{"compound": "zinc-blende SiGe", "space_group": "F-43m", "system": "vacancy of Ge next to interstitial H, an ordered alloy, net spin 1 μB at charge 0 and 0 μB at charge -1", "method": "HISS + one-dimensional multiphonon theory with HSE06 coupling", "remark": "the same atoms are lower as another defect; the spin is unsure; such values missed their lab check badly, and real capture can be far faster", "direct multiphonon electron capture cross-section at room temperature, charge state 0 [cm²]": 2.4e-19}
{"compound": "monoclinic zirconia", "system": "point defect Fe_Zr, μ_tot(q = +1) = 5 μB, μ_tot(q = 0) = 4 μB", "method": "r²SCAN + one-dimensional multiphonon theory with HSE06 coupling", "remark": "the spin is unsure; the host also self-traps holes; from an extrapolated curve; such values missed their lab check badly, and real capture can be far faster", "σ_p (direct multiphonon, 300 K, q = 0) [cm²]": 2.8e-17}
{"compound": "β-gallium oxide", "system": "point defect Mo_Ga, Ga site in a shell of 6 O, mean radius 2.00 Å, charge states +1 and 0 with net moments of 2 μB and 3 μB respectively", "method": "DD-r²SCAN + one-dimensional multiphonon theory with HSE06 coupling", "remark": "other routes probably dominate; such values missed their lab check badly, and real capture can be far faster", "direct multiphonon electron capture cross-section at room temperature, charge state +1 [cm²]": 2.2e-16}
{"compound": "zinc-blende InP", "space_group": "F-43m", "system": "In on P's site, net spin 2 μB at charge +2 and 3 μB at charge +1", "method": "HISS + one-dimensional multiphonon theory with HSE06 coupling", "remark": "the spin is unsure; from an extrapolated curve; other routes probably dominate; such values missed their lab check badly, and real capture can be far faster", "direct multiphonon electron capture cross-section at room temperature, charge state +2 [cm²]": 7.5e-20}
{"compound": "wurtzite gallium nitride", "space_group": "#186", "system": "V_Ga-Be_Ga complex, μ_tot(q = -2) = 2 μB, μ_tot(q = -3) = 1 μB", "method": "HISS + one-dimensional multiphonon theory with HSE06 coupling", "remark": "the pair isn't bound at some charges; from an extrapolated curve; other routes probably dominate; such values missed their lab check badly, and real capture can be far faster", "σ_p (direct multiphonon, 300 K, q = -3) [cm²]": 7.3e-24}
{"compound": "rutile TiO2", "space_group": "P42/mnm", "system": "Tc on Ti's site, net spin 1 μB at charge +2 and 2 μB at charge +1", "method": "DD-r²SCAN + one-dimensional multiphonon theory with HSE06 coupling", "remark": "depends on the cell's size; from an extrapolated curve; other routes probably dominate; such values missed their lab check badly, and real capture can be far faster", "direct multiphonon electron capture cross-section at room temperature, charge state +2 [cm²]": 4.2e-23}
{"compound": "4H-silicon carbide", "system": "S_C-Ge_Si complex, on the hexagonal C and hexagonal Si sites, net moment 1 μB at charge +1 and 0 μB at charge 0", "method": "r²SCAN + one-dimensional multiphonon theory with HSE06 coupling", "remark": "the pair isn't bound at some charges; near or past the s-wave limit, so it only shows fast capture; such values missed their lab check badly, and real capture can be far faster", "direct multiphonon electron capture cross-section at room temperature, charge state +1 [cm²]": 3.1e-13}
{"compound": "alpha-quartz silica", "system": "Li_i-C_O complex, μ_tot(q = 0) = 1 μB, μ_tot(q = -1) = 0 μB", "method": "r²SCAN + one-dimensional multiphonon theory with HSE06 coupling", "remark": "from an extrapolated curve; other routes probably dominate; such values missed their lab check badly, and real capture can be far faster", "σ_p (direct multiphonon, 300 K, q = -1) [cm²]": 4.2e-23}
{"compound": "c-silicon", "system": "N_i-Ge_Si complex, μ_tot(q = +1) = 0 μB, μ_tot(q = 0) = 1 μB", "method": "r²SCAN + one-dimensional multiphonon theory with HSE06 coupling", "remark": "depends on where the coupling is taken; such values missed their lab check badly, and real capture can be far faster", "σ_p (direct multiphonon, 300 K, q = 0) [cm²]": 8.5e-16}
{"compound": "tetragonal SrTiO3", "space_group": "I4/mcm", "system": "Co on Ti's site, net spin 1 μB at charge 0 and 2 μB at charge -1, in a metastable form at charge -1", "method": "HSE06 + one-dimensional multiphonon theory", "remark": "the spin is unsure; a lower electronic state was found; depends on the cell's size; may include a distortion of the host itself; other routes probably dominate; such values missed their lab check badly, and real capture can be far faster", "σ_p (direct multiphonon, 300 K, q = -1) [cm²]": 2.6e-15, "σ_p (direct multiphonon, 150 K, q = -1) [cm²]": 4.4e-15, "σ_p (direct multiphonon, 450 K, q = -1) [cm²]": 1.9e-15, "hole capture coefficient C_p at room temperature by direct multiphonon capture, initial charge state -1 [cm³/s]": 1.7e-08, "E_a of the hole-capture cross-section σ_p(T) around 300 K (initial charge state q = -1) [eV]": -0.02}
{"compound": "rutile tin dioxide", "space_group": "#136", "system": "point defect Pd_Sn, μ_tot(q = 0) = 0 μB, μ_tot(q = -1) = 1 μB", "method": "r²SCAN + one-dimensional multiphonon theory with HSE06 coupling", "remark": "one charge would lose its carrier to a band; other routes probably dominate; such values missed their lab check badly, and real capture can be far faster", "σ_p (direct multiphonon, 300 K, q = -1) [cm²]": 5.1e-21}
{"compound": "monoclinic IGZO", "space_group": "#10", "system": "W_In-Sn_In complex, cation-ordered, two In sites, one 6-fold O-coordinated at a mean 2.19 Å, the other 6-fold O-coordinated at a mean 2.19 Å, total moment 1 μB (charge +3) and 2 μB (charge +2), metastable at charge +2", "method": "HSE06 + one-dimensional multiphonon theory", "remark": "the pair isn't bound at some charges; from an extrapolated curve; near or past the s-wave limit, so it only shows fast capture; such values missed their lab check badly, and real capture can be far faster", "direct multiphonon electron capture cross-section at room temperature, charge state +3 [cm²]": 6.8e-14, "direct multiphonon electron capture cross-section at 150 K, charge state +3 [cm²]": 1.1e-13, "electron capture coefficient C_n at room temperature by direct multiphonon capture, initial charge state +3 [cm³/s]": 1.6e-06, "local Arrhenius activation energy of the electron-capture cross-section σ_n at about 300 K, trap charge +3 before capture [eV]": -0.02}
{"compound": "zinc-blende gallium arsenide", "system": "point defect Au_Ga, μ_tot(q = -1) = 1 μB, μ_tot(q = -2) = 0 μB", "method": "DD-r²SCAN + one-dimensional multiphonon theory with HSE06 coupling", "remark": "other routes probably dominate; such values missed their lab check badly, and real capture can be far faster", "direct multiphonon electron capture cross-section at room temperature, charge state -1 [cm²]": 2e-22}
{"compound": "orthorhombic hafnium oxide", "space_group": "#29", "system": "point defect La_Hf, μ_tot(q = 0) = 1 μB, μ_tot(q = -1) = 0 μB", "method": "HISS + one-dimensional multiphonon theory with HSE06 coupling", "remark": "the same atoms are lower as another defect; near or past the s-wave limit, so it only shows fast capture; such values missed their lab check badly, and real capture can be far faster", "σ_p (direct multiphonon, 300 K, q = -1) [cm²]": 3.1e-13}
{"compound": "α-Al2O3", "space_group": "R-3c", "system": "Co on Al's site, net spin 3 μB at charge -1 and 2 μB at charge -2", "method": "DD-r²SCAN + one-dimensional multiphonon theory with HSE06 coupling", "remark": "such values missed their lab check badly, and real capture can be far faster", "direct multiphonon electron capture cross-section at room temperature, charge state -1 [cm²]": 6.4e-19}
{"compound": "beta-silicon nitride", "system": "C_Si-Al_Si complex, μ_tot(q = -2) = 1 μB, μ_tot(q = -3) = 0 μB", "method": "HSE06 + one-dimensional multiphonon theory", "remark": "the pair isn't bound at some charges; the repulsion is overstated; such values missed their lab check badly, and real capture can be far faster", "direct multiphonon electron capture cross-section at room temperature, charge state -2 [cm²]": 1.2e-20, "direct multiphonon electron capture cross-section at 150 K, charge state -2 [cm²]": 1.6e-22, "direct multiphonon electron capture cross-section at 450 K, charge state -2 [cm²]": 1.1e-19, "electron capture coefficient C_n at room temperature by direct multiphonon capture, initial charge state -2 [cm³/s]": 1.7e-13, "local Arrhenius activation energy of the electron-capture cross-section σ_n at about 300 K, trap charge -2 before capture [eV]": 0.15}
{"compound": "wurtzite aluminum nitride", "system": "V_N-Ga_Al complex, μ_tot(q = +3) = 0 μB, μ_tot(q = +2) = 1 μB", "method": "DD-r²SCAN + one-dimensional multiphonon theory with HSE06 coupling", "remark": "other routes probably dominate; the repulsion is overstated; such values missed their lab check badly, and real capture can be far faster", "σ_p (direct multiphonon, 300 K, q = +2) [cm²]": 1.2e-21}
{"compound": "zincite (zinc oxide)", "system": "point defect Pt_Zn, μ_tot(q = +1) = 1 μB, μ_tot(q = 0) = 0 μB", "method": "HISS + one-dimensional multiphonon theory with HSE06 coupling", "remark": "the spin is unsure; from an extrapolated curve; such values missed their lab check badly, and real capture can be far faster", "σ_p (direct multiphonon, 300 K, q = 0) [cm²]": 5.5e-20}
{"compound": "ordered Hf0.5Zr0.5O2", "space_group": "#7", "system": "H_i-C_O complex, 1Hf+2Zr-coordinated O site (mean 2.11 Å), net spin polarization 0 μB in the +3 charge state and 1 μB in the +2 charge state, +2 state taken in its metastable configuration", "method": "HISS + one-dimensional multiphonon theory with HSE06 coupling", "remark": "it has rearranged away from the named sites; one charge is never the lowest (negative U); the carrier changes its orbital on the way; from an extrapolated curve; near or past the s-wave limit, so it only shows fast capture; such values missed their lab check badly, and real capture can be far faster", "direct multiphonon electron capture cross-section at room temperature, charge state +3 [cm²]": 1.1e-12}
{"compound": "hexagonal lanthanum oxide", "space_group": "#164", "system": "point defect V_La, total spin moment of 1 μB in the 0 charge state and 0 μB in the -1 charge state, with a metastable structure in the 0 charge state", "method": "HSE06 + one-dimensional multiphonon theory", "remark": "the same atoms are lower as another defect; the host also self-traps holes; from an extrapolated curve; other routes probably dominate; such values missed their lab check badly, and real capture can be far faster", "σ_p (direct multiphonon, 300 K, q = -1) [cm²]": 6.3e-15, "σ_p (direct multiphonon, 450 K, q = -1) [cm²]": 5e-15, "hole capture coefficient C_p at room temperature by direct multiphonon capture, initial charge state -1 [cm³/s]": 4.9e-08, "E_a of the hole-capture cross-section σ_p(T) around 300 K (initial charge state q = -1) [eV]": -0.01}
{"compound": "rock-salt magnesium oxide", "system": "point defect Pt_Mg, μ_tot(q = +1) = 1 μB, μ_tot(q = 0) = 2 μB", "method": "DD-r²SCAN + one-dimensional multiphonon theory with HSE06 coupling", "remark": "the carrier changes its orbital on the way; other routes probably dominate; such values missed their lab check badly, and real capture can be far faster", "direct multiphonon electron capture cross-section at room temperature, charge state +1 [cm²]": 1.2e-23}
{"compound": "bixbyite indium oxide", "system": "point defect Tc_In, In site in a shell of 6 O, mean radius 2.19 Å, charge states +3 and +2 with net moments of 1 μB and 2 μB respectively", "method": "HSE06 + one-dimensional multiphonon theory", "remark": "other routes probably dominate; depends on where the coupling is taken; such values missed their lab check badly, and real capture can be far faster", "direct multiphonon electron capture cross-section at room temperature, charge state +3 [cm²]": 4.9e-17, "direct multiphonon electron capture cross-section at 150 K, charge state +3 [cm²]": 3.9e-17, "direct multiphonon electron capture cross-section at 450 K, charge state +3 [cm²]": 6.9e-17, "electron capture coefficient C_n at room temperature by direct multiphonon capture, initial charge state +3 [cm³/s]": 1.2e-09, "local Arrhenius activation energy of the electron-capture cross-section σ_n at about 300 K, trap charge +3 before capture [eV]": 0.02}
{"compound": "zircon-type ZrSiO4", "system": "point defect V_Si, total spin moment of 0 μB in the -2 charge state and 1 μB in the -3 charge state, with a metastable structure in the -3 charge state", "method": "DD-r²SCAN + one-dimensional multiphonon theory with HSE06 coupling", "remark": "one charge is never the lowest (negative U); the repulsion is overstated; such values missed their lab check badly, and real capture can be far faster", "direct multiphonon electron capture cross-section at room temperature, charge state -2 [cm²]": 2.6e-22}
{"compound": "zinc-blende aluminum arsenide", "space_group": "#216", "system": "point defect Ti_Al, μ_tot(q = 0) = 1 μB, μ_tot(q = -1) = 2 μB", "method": "HSE06 + one-dimensional multiphonon theory", "remark": "other routes probably dominate; such values missed their lab check badly, and real capture can be far faster", "direct multiphonon electron capture cross-section at room temperature, charge state 0 [cm²]": 2.9e-22, "direct multiphonon electron capture cross-section at 150 K, charge state 0 [cm²]": 9.7e-23, "direct multiphonon electron capture cross-section at 450 K, charge state 0 [cm²]": 6.3e-22, "electron capture coefficient C_n at room temperature by direct multiphonon capture, initial charge state 0 [cm³/s]": 5.7e-15, "local Arrhenius activation energy of the electron-capture cross-section σ_n at about 300 K, trap charge 0 before capture [eV]": 0.05}